Simulation summary

Calculations on SrZn5 (space group F-43m) with hybrid DFT (HSE06) yield a ΔE<sub>f</sub> of -0.04 eV/atom.
Calculations on TiSi<sub>3</sub>C<sub>4</sub> (space group R3m, No. 160) with optB88-vdW (remark: doubtful: it includes the strain energy of another functional's geometry) yield a ΔE<sub>f</sub> of -0.25 eV/atom.
Calculations on LiHTe (space group Ama2, No. 40) with optPBE-vdW yield a ΔE<sub>f</sub> of -0.43 eV/atom.
With DFT (PBEsol), we obtain for Sr2NbO4 (space group I4/mmm) a ΔE<sub>f</sub> of -2.88 eV/atom.
With PET-MAD-S 1.6 (machine-learned potential), we obtain for cubic antiperovskite Mg<sub>3</sub>NP a ΔE<sub>f</sub> of -0.87 eV/atom.
Calculations on Mg<sub>3</sub>Hg<sub>2</sub>ZnS<sub>6</sub> (space group P3m1, No. 156) with PET-MAD-S 1.6 (machine-learned potential) yield a ΔE<sub>f</sub> of -1.06 eV/atom.
Calculations on Ni<sub>5</sub>Pb (space group Cmmm, No. 65) with DFT (r2SCAN) yield a ΔE<sub>f</sub> of 0.17 eV/atom.
Calculations on LaGa<sub>4</sub> (space group I4/mmm, No. 139) with DFT (PBEsol) yield a ΔE<sub>f</sub> of -0.53 eV/atom.
Calculations on CuRh2Al4 (space group Cmmm) with DFT (PBEsol) yield a ΔE<sub>f</sub> of -0.69 eV/atom.
With PET-OMAD-S (machine-learned potential), we obtain for KGaS<sub>2</sub> (space group I4/mcm, No. 140) a ΔE<sub>f</sub> of -1.03 eV/atom.
With MACE-MPA-0 (machine-learned potential), we obtain for LaAuSe<sub>2</sub> (space group C2/m, No. 12) a ΔE<sub>f</sub> of -1.23 eV/atom.
Calculations on Zr<sub>2</sub>NbCo<sub>6</sub>Sn<sub>3</sub> (space group Immm, No. 71) with DFT (r2SCAN) yield a ΔE<sub>f</sub> of -0.35 eV/atom.
Calculations on Mg<sub>2</sub>SiO<sub>4</sub> (space group Cmc2<sub>1</sub>, No. 36) with hybrid DFT (HSE06) yield a ΔE<sub>f</sub> of -2.72 eV/atom. When Mg2SiO4 (Pnma) is measured, the formation enthalpy is -2174 kJ/mol, or -3.2189 eV/atom (298 K).
With r²SCAN+D3(BJ), we obtain for Sc<sub>6</sub>S<sub>2</sub>Se<sub>2</sub>Te<sub>5</sub> (space group C2/m, No. 12) a ΔE<sub>f</sub> of -1.68 eV/atom.
With DFT (r2SCAN), we obtain for CaCo<sub>2</sub>BP (space group I4mm, No. 107) a ΔE<sub>f</sub> of -0.61 eV/atom.
Calculations on Mg<sub>2</sub>Ga<sub>2</sub>Se<sub>5</sub> (space group P-3m1, No. 164) with r²SCAN+D3(BJ) yield a ΔE<sub>f</sub> of -1.05 eV/atom.
With vdW-DF-cx, we obtain for SrLaNi2N2 (space group P-4m2) (remark: doubtful: it includes the strain energy of another functional's geometry) a ΔE<sub>f</sub> of -0.95 eV/atom.
With hybrid DFT (HSE06), we obtain for Ag<sub>2</sub>PdF<sub>3</sub>Br (space group Amm2, No. 38) (remark: doubtful: it includes the strain energy of another functional's geometry) a ΔE<sub>f</sub> of -1.00 eV/atom.
Calculations on TiSn<sub>2</sub>S<sub>2</sub>Se<sub>4</sub> (space group C2/m, No. 12) with r²SCAN+D3(BJ) yield a ΔE<sub>f</sub> of -0.73 eV/atom.
With DFT (PBEsol), we obtain for WGaS<sub>4</sub> (space group C2/m, No. 12) a ΔE<sub>f</sub> of -0.53 eV/atom.
With vdW-DF3-opt2, we obtain for Ta2HfVN4 (space group P4mm) (remark: doubtful: it includes the strain energy of another functional's geometry) a ΔE<sub>f</sub> of -1.32 eV/atom.
Calculations on ZrAuAl (space group F-43m, No. 216) with OFR2 yield a ΔE<sub>f</sub> of -0.64 eV/atom.
Calculations on Ir<sub>5</sub>RhSi<sub>4</sub> (space group C2/m, No. 12) with MACE-MPA-0 (machine-learned potential) yield a ΔE<sub>f</sub> of -0.63 eV/atom.
With DFT (PBEsol), we obtain for MgCd<sub>2</sub>ZnS<sub>4</sub> (space group P-42m, No. 111) a ΔE<sub>f</sub> of -0.87 eV/atom.